DFT results

## hexagonal La$_3$TiBi$_5$ [P6$_3$/mcm]
HSE12 results
remark: doubtful
near-Fermi-level density of states (DOS, window half-width ≈ 0.4 eV): 0.230 states/eV per atom

## rhombohedral ordered Sn$_{0.5}$GeSi$_{1.5}$N$_4$ [R3m], point defect Pb$_{\mathrm{Ge}}$ (4-fold site), 1 out of 4
HSE06 results
computed largest energy gap near the Fermi level: 2.806 eV
computed energy gap between occupied and unoccupied states: 2.806 eV

## hexagonal Y$_3$Rh$_2$Au$_3$ [P-62m], (10-10) surface plane, slab thickness = 6.2 Å
HSE06 results
computed band-gap energy: 0.00 eV

## orthorhombic Au$_2$Ag$_7$InSn$_2$ [Amm2], point defect Ag$_{\mathrm{Au}}^{×}$, 36-atom cell, μ$_i$ = μ$_i$(pure element)
r²SCAN results
formation enthalpy: 0.15 eV